Simulation summary

PbPrO2Cl (P21/m) was studied in r2SCAN, where its number of electrons in occupied 6s states per Pb atom equals 1.8, its occupied Pb 6s band center relative to the valence band maximum equals -5.63 eV, its number of electrons in occupied 6p states per Pb atom equals 1.1, its occupied Pb 6p band center relative to the valence band maximum equals -2.29 eV, its number of electrons in occupied 5d states per Pr atom equals 1.3 and its occupied Pr 5d band center relative to the valence band maximum equals -2.81 eV.
Within r2SCAN+rVV10, Al3AsTe3 (Cm) is found to have a number of electrons in occupied 3p states per Al atom of 1.8, a number of electrons in occupied 4s states per As atom of 1.5, an occupied As 4s band center relative to the valence band maximum of -11.83 eV, a number of electrons in occupied 4p states per As atom of 3.9, an occupied As 4p band center relative to the valence band maximum of -3.70 eV and a number of electrons in occupied 5s states per Te atom of 1.7.